When TiO2 in the rutile structure with Ge occupying 5 of the Ti sites in 8 formula units (one quasi-random cell, stress-free, space group Immm, the ideal rutile cell's axes a ≤ b, single domain at 0 K and fixed strain) is calculated with PBEsol (remark: the same calculation in r2SCAN+rVV10 missed its lab check; undoped rutile TiO2 comes out much too soft), the mean static permittivity is 40.3, the static permittivity along a is 47.8, the static permittivity along b is 47.8 and the static permittivity along c is 25.4.
We ran r²SCAN+rVV10 on ZrO2:Mg (3.12 cat%) in the monoclinic P21/c phase with compensating V_O on 1.56% of sites (Zr31MgO63 SQS supercell, one configuration, matched to the polar phase's (111) plane at +1% biaxial strain, own lowest-energy orientation) (remark: not checked against measurements; the monoclinic phase is strongly distorted) and found that its mean static permittivity (at fixed strain) is 21.7, its static permittivity normal to the film (at fixed strain, with its long axis at about 55° to the film's normal, its twofold axis at about 55° to the film's normal and the normal within its obtuse angle) is 22.2, its mean optical permittivity is 4.99, its lowest principal static permittivity (at fixed strain) is 20.4, its middle principal static permittivity (at fixed strain) is 21.6 and its highest principal static permittivity (at fixed strain) is 23.1.
We ran PBEsol on charge-compensated Ga-doped tetragonal ZrO2 (P42/nmc) with Ga on 6.25% of cation sites and vacancies on 1.56% of O sites (Zr30Ga2O63 SQS supercell, one configuration, matched to the polar phase's (111) plane at -2% biaxial strain, own lowest-energy orientation) (remark: the same calculation in r2SCAN+rVV10 missed its lab check) and found that its mean static permittivity (at fixed strain) is 48.2, its static permittivity normal to the film (at fixed strain, with its fourfold axis at about 55° to the film's normal) is 66.1, its lowest principal static permittivity (at fixed strain) is 20.2, its middle principal static permittivity (at fixed strain) is 38.8 and its highest principal static permittivity (at fixed strain) is 85.6.
When HfO2 with the monoclinic P21/c structure and dual cation substitution by Lu (6.25%) and Ta (6.25%) (fully relaxed, single Hf28Lu2Ta2O64 SQS) is calculated with LDA, the mean static permittivity (at fixed strain) is 17.8, the lowest principal static permittivity (at fixed strain) is 14.4, the middle principal static permittivity (at fixed strain) is 18.6 and the highest principal static permittivity (at fixed strain) is 20.5.
We ran PBEsol on charge-compensated La-doped tetragonal HfO2 (P42/nmc) with La on 6.25% of cation sites and vacancies on 1.56% of O sites (Hf30La2O63 SQS supercell, one configuration, matched to the polar phase's (001) plane at -3% biaxial strain, own lowest-energy orientation) (remark: the same calculation in r2SCAN+rVV10 missed its lab check; the tetragonal cell is distorted, and is tetragonal only on average) and found that its mean static permittivity (at fixed strain) is 44.3, its static permittivity normal to the film (at fixed strain, with its fourfold axis in the film's plane) is 70.7, its lowest principal static permittivity (at fixed strain) is 25.4, its middle principal static permittivity (at fixed strain) is 30.6 and its highest principal static permittivity (at fixed strain) is 76.7.
When monoclinic (P21/c) Hf0.5Zr0.5O2 with Sr on 6.25% of the cation sites and compensating vacancies on 3.12% of the O sites (clamped to the polar phase's (111) plane at 0% biaxial strain, in its own lowest orientation, one quasi-random Hf15Zr15Sr2O62 cell) is calculated with PBEsol (remark: not checked against measurements; the monoclinic phase is strongly distorted), the mean static permittivity (at fixed strain) is 23.4, the static permittivity normal to the film (at fixed strain, with its long axis at about 55° to the film's normal, its twofold axis at about 55° to the film's normal and the normal within its acute angle) is 21.7, the mean optical permittivity is 4.99, the lowest principal static permittivity (at fixed strain) is 17.8, the middle principal static permittivity (at fixed strain) is 23.1 and the highest principal static permittivity (at fixed strain) is 29.4.
We ran LDA on Hf0.5Zr0.5O2:Mn (6.25 cat%) in the monoclinic P21/c phase with compensating V_O on 3.12% of sites (fully relaxed, single Hf15Zr15Mn2O62 SQS) and found that its mean static permittivity (at fixed strain) is 18.2, its lowest principal static permittivity (at fixed strain) is 15.4, its middle principal static permittivity (at fixed strain) is 18.9 and its highest principal static permittivity (at fixed strain) is 20.2.
When polar orthorhombic (Pca21) ZrO2 with La on 3.12% of the cation sites, Gd on 3.12% of the cation sites and compensating vacancies on 1.56% of the O sites (stress-free, one quasi-random Zr30LaGdO63 cell) is calculated with r²SCAN+rVV10, the mean static permittivity (at fixed strain) is 25.6, the static permittivity along the long axis a (at fixed strain) is 22.0, the static permittivity along b (at fixed strain) is 26.5 and the static permittivity along the polar axis c (at fixed strain) is 28.3.
When ferroelectric ZrO2 (space group Pca2_1) with yttrium on 12.5% of the cation sites filling contiguous a-normal cation layers in succession and compensated by vacancies on 3.12% of the oxygen sites (variable-cell relaxation to zero stress, Zr28Y4O62 supercell) is calculated with r2SCAN (remark: the polar phase is strongly distorted), the mean static permittivity (at fixed strain) is 31.6, the mean optical permittivity is 4.86, the static permittivity along the long axis a (at fixed strain) is 23.2, the static permittivity along b (at fixed strain) is 33.9 and the static permittivity along the polar axis c (at fixed strain) is 37.7.
When anatase TiO2 with 1 Hf for Ti in 8 formula units ((101) film at +2% biaxial strain, space group P1, the ideal anatase cell's axes, single domain at 0 K and fixed strain) is calculated with PBEsol (remark: the same calculation in r2SCAN+rVV10 missed its lab check; the cell is polar, so this may be a frozen ferroelectric's response), the mean static permittivity is 66.6, the static permittivity normal to the film is 56.5, the static permittivity along a is 63.3, the static permittivity along b is 105 and the static permittivity along c is 31.6.
When ZrO2 (polar orthorhombic, No. 29) doped with Gd and Nb on 12.5% and 12.5% of the cation sites respectively (fully relaxed, single Zr24Gd4Nb4O64 SQS) is calculated with r2SCAN, the mean static permittivity (at fixed strain) is 31.2, the static permittivity along the long axis a (at fixed strain) is 23.3, the static permittivity along b (at fixed strain) is 32.6 and the static permittivity along the polar axis c (at fixed strain) is 37.5.
We ran LDA on polar o-phase (Pca21) Hf0.5Zr0.5O2 containing uncompensated O vacancies at a site concentration of 4.69% (fully relaxed, single Hf16Zr16O61 SQS) (remark: not checked against measurements) and found that its mean static permittivity (at fixed strain) is 22.9, its mean optical permittivity is 6.12, its static permittivity along the long axis a (at fixed strain) is 20.7, its static permittivity along b (at fixed strain) is 24.9 and its static permittivity along the polar axis c (at fixed strain) is 23.0.
We ran LDA on Be-doped rock-salt MgO (1 Be replacing Mg in 16 formula units) ((001) film clamped to the lattice of VN, space group Cm, pseudocubic axes a ≤ b, single domain at 0 K and fixed strain) (remark: the same calculation in r2SCAN+rVV10 missed its lab check; r2SCAN+rVV10 misses the rise in permittivity seen in real (Be,Mg)O films) and found that its mean static permittivity is 11.3, its static permittivity normal to the film is 12.7, its static permittivity along a is 10.5, its static permittivity along b is 10.5 and its static permittivity along c is 12.7.
When rutile TiO2 with 2 Al for Ti and 1 O vacancy in 8 formula units (lowest arrangement found, (110) film strained 50% of the way to the lattice of SnO2, space group Cm, the ideal rutile cell's axes a ≤ b, single domain at 0 K and fixed strain) is calculated with LDA (remark: the same calculation in r2SCAN+rVV10 missed its lab check; functionals disagree on whether it's polar; the cell is polar, so this may be a frozen ferroelectric's response; undoped rutile TiO2 comes out much too soft), the mean static permittivity is 70.4, the static permittivity normal to the film is 69.0, the static permittivity along a is 88.6, the static permittivity along b is 88.6 and the static permittivity along c is 33.9.
When N-doped Pca2₁ ZrO2 with N substituting on 3.12% of the anion sublattice and compensating O vacancies on 1.56% of O sites (Zr32O61N2 supercell, -2% biaxial strain in the (001) film plane) is calculated with r²SCAN+rVV10 (remark: not checked against measurements), the mean static permittivity (at fixed strain) is 23.5, the static permittivity normal to the film (at fixed strain) is 26.7, the mean optical permittivity is 5.15, the static permittivity along the long axis a (at fixed strain) is 20.2, the static permittivity along b (at fixed strain) is 23.6 and the static permittivity along the polar axis c (at fixed strain) is 26.7.
We ran PBEsol on ZrO2:Al (6.25 cat%) in the monoclinic P21/c phase with compensating V_O on 1.56% of sites (Zr30Al2O63 SQS supercell, one configuration, matched to the polar phase's (001) plane at +3% biaxial strain, own lowest-energy orientation) (remark: not checked against measurements) and found that its mean static permittivity (at fixed strain) is 20.1, its static permittivity normal to the film (at fixed strain, with its long axis in the film's plane and its twofold axis in the film's plane) is 22.2, its mean optical permittivity is 5.14, its lowest principal static permittivity (at fixed strain) is 17.4, its middle principal static permittivity (at fixed strain) is 20.7 and its highest principal static permittivity (at fixed strain) is 22.4.
When the polar o-phase of ZrO2 (Pca2₁) (-2% biaxial strain in the (111) plane of the film) is calculated with LDA (remark: not checked against measurements), the mean static permittivity (at fixed strain) is 23.5, the static permittivity normal to the film (at fixed strain) is 24.5, the mean optical permittivity is 5.51, the static permittivity along the long axis a (at fixed strain) is 20.2, the static permittivity along b (at fixed strain) is 25.0 and the static permittivity along the polar axis c (at fixed strain) is 25.1.
We ran r2SCAN on Ge/Ti co-doped tetragonal Hf0.5Zr0.5O2 (P42/nmc) with 6.25% Ge and 6.25% Ti on the cation sites (fully relaxed, single Hf14Zr14Ge2Ti2O64 SQS) (remark: the same calculation in r2SCAN+rVV10 missed its lab check; the tetragonal cell is distorted, and is tetragonal only on average; the cell is held, and may deform if free; functionals disagree widely) and found that its mean static permittivity (at fixed strain) is 44.9, its lowest principal static permittivity (at fixed strain) is 18.1, its middle principal static permittivity (at fixed strain) is 52.3 and its highest principal static permittivity (at fixed strain) is 64.3.
When tetragonal (P42/nmc) ZrO2 with La on 12.5% of the cation sites and compensating vacancies on 3.12% of the O sites, with the dopants clustered on neighbouring sites (variable-cell relaxation to zero stress, Zr28La4O62 supercell) is calculated with HSE06 (remark: the same calculation in r2SCAN+rVV10 missed its lab check; the tetragonal cell is distorted, and is tetragonal only on average), the mean static permittivity (at fixed strain) is 33.4, the lowest principal static permittivity (at fixed strain) is 24.8, the middle principal static permittivity (at fixed strain) is 33.6 and the highest principal static permittivity (at fixed strain) is 41.9.
We ran HSE06 on Pca21-phase ZrO2 doped with 12.5% Y and 6.25% Ce (cation-site basis) and containing 3.12% compensating O vacancies (O-site basis) (fully relaxed, single Zr26Y4Ce2O62 SQS) (remark: the polar phase is strongly distorted) and found that its mean static permittivity (at fixed strain) is 27.9, its static permittivity along the long axis a (at fixed strain) is 22.7, its static permittivity along b (at fixed strain) is 27.4 and its static permittivity along the polar axis c (at fixed strain) is 33.7.
We ran r2SCAN on Hf0.5Zr0.5O2:Lu (6.25 cat%) in the monoclinic P21/c phase with compensating V_O on 1.56% of sites (Hf15Zr15Lu2O63 SQS supercell, one configuration, matched to the polar phase's (001) plane at -2% biaxial strain, own lowest-energy orientation) (remark: not checked against measurements) and found that its mean static permittivity (at fixed strain) is 17.7, its static permittivity normal to the film (at fixed strain, with its long axis along the film's normal and its twofold axis in the film's plane) is 15.4, its mean optical permittivity is 4.67, its lowest principal static permittivity (at fixed strain) is 15.0, its middle principal static permittivity (at fixed strain) is 18.8 and its highest principal static permittivity (at fixed strain) is 19.2.
When perovskite SrTiO3 with 1 La for Sr and 1 Al for Ti in 4 formula units (lowest arrangement found, (001) film at -1% biaxial strain, space group P2, pseudocubic axes a ≤ b, single domain at 0 K and fixed strain) is calculated with PBEsol (remark: the same calculation in r2SCAN+rVV10 missed its lab check; for one orientation of the dopants; omits the quantum motion that keeps real SrTiO3 non-polar), the mean static permittivity is 124, the static permittivity normal to the film is 74.5, the static permittivity along a is 84.8, the static permittivity along b is 213 and the static permittivity along c is 74.5.
When P21/c Hf0.5Zr0.5O2 with 6.25% of the cations replaced by Si (Hf15Zr15Si2O64 SQS supercell, one configuration, matched to the polar phase's (001) plane at +1% biaxial strain, own lowest-energy orientation) is calculated with r2SCAN (remark: not checked against measurements), the mean static permittivity (at fixed strain) is 18.3, the static permittivity normal to the film (at fixed strain, with its long axis in the film's plane and its twofold axis in the film's plane) is 20.8, the mean optical permittivity is 4.60, the lowest principal static permittivity (at fixed strain) is 15.6, the middle principal static permittivity (at fixed strain) is 18.3 and the highest principal static permittivity (at fixed strain) is 21.0.
When polar orthorhombic (Pca21) Hf0.5Zr0.5O2 with Ca on 6.25% of the cation sites and compensating vacancies on 3.12% of the O sites (stress-free, one quasi-random Hf15Zr15Ca2O62 cell) is calculated with HSE06, the mean static permittivity (at fixed strain) is 22.6, the static permittivity along the long axis a (at fixed strain) is 19.8, the static permittivity along b (at fixed strain) is 23.1 and the static permittivity along the polar axis c (at fixed strain) is 24.9.
We ran r2SCAN on monoclinic (P21/c) HfO2 with Nd on 6.25% of the cation sites and compensating vacancies on 1.56% of the O sites (clamped to the polar phase's (001) plane at +2% biaxial strain, in its own lowest orientation, one quasi-random Hf30Nd2O63 cell) (remark: not checked against measurements) and found that its mean static permittivity (at fixed strain) is 18.2, its static permittivity normal to the film (at fixed strain, with its long axis in the film's plane and its twofold axis in the film's plane) is 20.6, its mean optical permittivity is 4.50, its lowest principal static permittivity (at fixed strain) is 15.5, its middle principal static permittivity (at fixed strain) is 18.5 and its highest principal static permittivity (at fixed strain) is 20.7.
When germanium-doped Hf0.5Zr0.5O2 in the polar Pca2_1 phase, Ge on 6.25% of cation sites ((111) film, -2% biaxial strain, one Hf15Zr15Ge2O64 SQS) is calculated with r2SCAN (remark: not checked against measurements), the mean static permittivity (at fixed strain) is 25.5, the static permittivity normal to the film (at fixed strain) is 28.2, the mean optical permittivity is 4.82, the static permittivity along the long axis a (at fixed strain) is 19.2, the static permittivity along b (at fixed strain) is 26.7 and the static permittivity along the polar axis c (at fixed strain) is 30.6.
When perovskite (SrTiO3)_8 containing 1 substitutional Zr at Ti positions (stress-free, space group R3, pseudocubic axes a ≤ b ≤ c, single domain at 0 K and fixed strain) is calculated with r²SCAN+rVV10 with PBEsol's Born charges and ε∞ (remark: this method missed its lab check; the cell is polar, so this may be a frozen ferroelectric's response; omits the quantum motion that keeps real SrTiO3 non-polar), the mean static permittivity is 98.2, the static permittivity along a is 98.2, the static permittivity along b is 98.2 and the static permittivity along c is 98.2.
We ran LDA on Pca21-phase Hf0.5Zr0.5O2 doped with 6.25% Al and 6.25% Y (cation-site basis) and containing 3.12% compensating O vacancies (O-site basis) (fully relaxed, single Hf14Zr14Al2Y2O62 SQS) and found that its mean static permittivity (at fixed strain) is 27.4, its static permittivity along the long axis a (at fixed strain) is 21.4, its static permittivity along b (at fixed strain) is 26.5 and its static permittivity along the polar axis c (at fixed strain) is 34.2.
We ran r²SCAN+rVV10 with PBEsol's Born charges and ε∞ on TiO2 (anatase, 8 f.u. cell, 1 Ce in place of Ti) (stress-free, space group Cmm2, the ideal anatase cell's axes a ≤ b, single domain at 0 K and fixed strain) (remark: this method missed its lab check; a very soft mode makes the permittivity uncertain along one axis; functionals give different space groups; the cell is polar, so this may be a frozen ferroelectric's response) and found that its mean static permittivity is 122, its static permittivity along a is 228, its static permittivity along b is 111 and its static permittivity along c is 25.2.
We ran HSE06 on monoclinic P21/c Hf0.5Zr0.5O2 with 6.25% La substitution on the cation sublattice and, on the O sublattice, 1.56% charge-compensating plus 1.56% uncompensated vacancies (fully relaxed, single Hf15Zr15La2O62 SQS) (remark: not checked against measurements) and found that its mean static permittivity (at fixed strain) is 19.2, its mean optical permittivity is 4.56, its lowest principal static permittivity (at fixed strain) is 16.3, its middle principal static permittivity (at fixed strain) is 19.8 and its highest principal static permittivity (at fixed strain) is 21.5.
When HfO2 (polar orthorhombic, No. 29) doped with Sc and P on 9.38% and 9.38% of the cation sites respectively (fully relaxed, single Hf26Sc3P3O64 SQS) is calculated with r²SCAN+rVV10, the mean static permittivity (at fixed strain) is 22.5, the static permittivity along the long axis a (at fixed strain) is 19.6, the static permittivity along b (at fixed strain) is 21.2 and the static permittivity along the polar axis c (at fixed strain) is 26.6.
When titanium-doped ZrO2 in the polar Pca2_1 phase, Ti on 9.38% of cation sites (fully relaxed, single Zr29Ti3O64 SQS) is calculated with HSE06, the mean static permittivity (at fixed strain) is 28.2, the static permittivity along the long axis a (at fixed strain) is 22.0, the static permittivity along b (at fixed strain) is 30.7 and the static permittivity along the polar axis c (at fixed strain) is 32.0.